Computed values

Within r2SCAN+rVV10, Li adatom on free-standing 1H-MoS₂ monolayer with a MoS_3 vacancy cut from the upper face, one Mo removed with three of its S neighbours (at the site where it settles coming from above) (remark: this method missed its lab check) is found to have an out-of-plane position relative to the sheet centre plane of 2.82 angstrom.

Within ωB97M-V//ωB97X-D3(BJ), the gas-phase dissociative electron attachment e⁻ + Ru(C6H6) → Ru⁻ + C6H6 (remark: not checked against measurements; an atom's spin-orbit lowering may be too small) is found to have a thermodynamic energy threshold E_thr at 0 K of 0.96 eV.

Within PBEsol + Kubo-Greenwood, silicon atoms randomly occupying cobalt lattice sites in cobalt [P6₃/mmc] (3.1 for every 100 sites of the host lattice, starting from ferromagnetic order, stationary atoms, mean over transport directions, conductivities of both spins summed) (remark: not checked against measurements; the extrapolation to zero broadening is over 20% unsure; spin mixing could raise it; functionals differ widely on it) is found to have a ρ0 of 12.2 μΩ cm and a concentration-normalised residual resistivity of the defects of 3.9 μΩ cm per % of sites.

gaseous GaMe2(SH)⁺ (doublet, cation of: dimethyl(sulfanyl)gallium) was studied in ωB97X-D3(BJ), where its center-to-ligand Ga-C separation equals 1.927 angstrom, its Ga–S distance equals 2.509 angstrom, its C–Ga–C angle equals 154 degrees and its θ(C–Ga–S) equals 103 degrees.

The recoil ejection of Br from the surface of (110) surface of molybdenum, initially bare, with 4.8 bromine atoms added per square nanometer (4.395 eV primary knock-on atom Br in the topmost position, 3 Br–Mo bonds to the slab, directed along the normal toward vacuum, 0.84 nm² cell, 0 K, one simulation) was studied in r2SCAN molecular dynamics (remark: the fragment may still share charge with the slab where its flight was stopped), where its pull-back force on Br at 16.59 fs equals 1.83 eV/Å, its pull-back force on Br at 35.61 fs equals 1.75 eV/Å, its pull-back force on Br at 53.97 fs equals 1.42 eV/Å, its pull-back force on Br at 79.98 fs equals 1.00 eV/Å, its pull-back force on Br at 111.11 fs equals 0.55 eV/Å and its pull-back force on Br at 140.53 fs equals 0.34 eV/Å.

Within LAK, dinickel silicide [Pnma] (r2SCAN-relaxed structure, b < a < c) is found to have a G/A (ballistic) across (001) of 0.592 ×10¹⁵ S/m², a G/A (ballistic) across (100) of 0.664 ×10¹⁵ S/m², a G/A (ballistic) across (010) of 0.624 ×10¹⁵ S/m², a G/A (ballistic) across (110) of 0.658 ×10¹⁵ S/m², a G/A (ballistic) across (101) of 0.667 ×10¹⁵ S/m² and a G/A (ballistic) across (011) of 0.621 ×10¹⁵ S/m².

Within scalar-relativistic r2SCAN, an isolated pair of neutral Pd and Tl atoms (lowest electronic state found) is found to have a HOMO energy at 0.9 Å of -5.33 eV, a HOMO energy at 1 Å of -6.41 eV, a HOMO energy at 1.1 Å of -5.91 eV, a HOMO energy at 1.2 Å of -5.56 eV, a HOMO energy at 1.3 Å of -4.27 eV and a HOMO energy at 1.4 Å of -3.61 eV.

a free-standing (100) slab of tetragonal (P42/nmc) HfO₂ with 8 cation layers (3 adsorbed HF per face per 37 Å² surface unit cell, indices based on a 3.6 × 3.6 × 5.2 Å unit cell) was studied in r2SCAN on r2SCAN+rVV10 geometries (remark: not checked against measurements), where its energy of the uncleaved crystal above the bulk monoclinic phase (space group P21/c) equals 147.5 meV per cation.